compound & space group & system & expt. & theory & remark & result \\
\hline
ordered Hf₀.₅Zr₀.₅S₂ & I4̄m2, #119 & - & - & GGA-PBEsol & - & single-crystal elastic constant C33 46.56 GPa; single-crystal elastic constant C44 11.15 GPa \\
ScCu₂InO₄ & P3̄m1, #164 & -1.5% biaxial strain in the (0001) plane & - & HSE & - & computed E_gap 2.13 eV \\
Ga₃P₂As & P3m1, #156 & - & - & GGA-PBE & - & single-crystal elastic constant C33 151.2 GPa; single-crystal elastic constant C44 42.18 GPa; Poisson's ratio (Voigt–Reuss–Hill average) 0.225; Vickers hardness predicted by an empirical model 7.159 GPa; longitudinal acoustic velocity (polycrystalline average) 5.513 km s⁻¹; polycrystalline shear wave velocity 3.283 km s⁻¹ \\
ordered Si₀.₅Sn₀.₅ & C222, #21 & - & - & GGA-PBE & - & cell volume per atom 22.0 Å3/atom \\
MnZnOTe & P3m1, #156 & -1% biaxial strain in the (0001) plane & - & GGA-PBE & - & relative change in the (0001) interplanar spacing 0.902 % \\
wurtzite AlN & P63mc & -2.4% biaxial strain in the (0001) plane & unstrained AlN (P63mc): band gap = 6.28 eV & HSE & - & computed lowest direct band-gap energy E_dir 6.149 eV \\
FeCoPdAu & Pmmm, #47 & +3% shear strain between [001] and [100] & - & EAM (force field) & - & ΔE vs. the undeformed cell 2.869 meV/atom; σ_shear 2.246 GPa \\
Ge₃HfO₈ & Immm, #71 & -0.75% uniaxial strain along [010] & - & GLLB-SC & - & computed lowest direct band-gap energy E_dir 3.642 eV \\
TaNbN2 & C2 & -2.4% uniaxial strain along [100] & - & WC & doubtful & me* 0.48 mₑ \\
CoPt₂Cu₂ & R3m, #160 & +1.5% uniaxial strain along [11-20] & - & GGA-PBEsol & - & cell volume per atom 13.0 Å3/atom \\
PdCoTe₂Se₂ & P2/m, #10 & - & - & r²SCAN & doubtful: it includes the strain energy of another functional's geometry & E_f -0.27 eV/atom \\
TiSnWSe₆ & Cm, #8 & - & - & r²SCAN+rVV10 & doubtful: it includes the strain energy of another functional's geometry & E_f -0.64 eV/atom \\
BaCaHfTiO6 & F-43m & - & - & RPBE & - & directionally averaged hole effective mass (harmonic mean) 1.242 mₑ \\
bcc In & - & - & - & GGA-PBEsol & - & DOS within ~0.2 eV of EF 0.445 states/eV per atom; average electron speed at the Fermi level 15.43 10⁵ m/s; single-crystal elastic constant C11 44.84 GPa; single-crystal elastic constant C12 47.13 GPa; single-crystal elastic constant C44 11.48 GPa \\
VTa2NbO8 & Cmm2 & +2% biaxial strain in the (001) plane & - & GGA-PBEsol & - & unit cell dimension a 6.866 Å; b-axis lattice constant 6.932 Å; c 5.845 Å; mass density 7.566 g/cm3; nearest-neighbor distance averaged over all atoms 2.011 Å; shortest center-to-vertex distance in the O coordination polyhedron 1.991 Å \\
TiNbN2 & P4/mmm & -2.4% biaxial strain in the (001) plane, other dimensions held & - & r²SCAN+rVV10 & - & computed E_gap 0.00 eV \\
Pb₃CdS₂Te₂ & P4/mmm, #123 & - & - & GGA-PBE & doubtful & DOS within ~0.2 eV of EF 0.124 states/eV per atom \\
SrTi₂ZrO₆ & P4/mmm, #123 & at 4 GPa & - & r²SCAN & - & DOS within ~0.2 eV of EF 0.481 states/eV per atom \\
MgSnO₂ & P4mm, #99 & at 4 GPa & - & MACE-MPA-0+D3(BJ) (machine-learned potential) & - & cell volume per atom 15.8 Å3/atom \\
WMo₂S₆ & P3m1, #156 & +2% uniaxial strain along [11-20] & - & PET-OMAD-S+D3(BJ) (machine-learned potential) & - & ΔE vs. the undeformed cell 4.393 meV/atom; uniaxial tensile stress (negative in compression) 4.363 GPa \\
B2 TiRu & Pm3̄m, #221 & - & band gap = 0 eV (B2, a metal, no gap) & LDA (VWN) & - & computed E_gap 0.00 eV \\
ZrOHCl & Pmm2, #25 & +1.6% biaxial strain in the (001) plane, other dimensions held & - & SCAN & - & DOS within ~0.2 eV of EF 0.505 states/eV per atom; average electron speed at the Fermi level 2.173 10⁵ m/s \\
Ti3Mo3Co7 & R3m & +0.75% biaxial strain in the (11-20) plane & - & GGA-PBEsol & - & cell volume per atom 12.4 Å3/atom \\
MnSiSb₂ & P3m1, #156 & +3% biaxial strain in the (0001) plane & - & r²SCAN & - & total magnetic moment per atom 1.01 Bohr magnetons per atom \\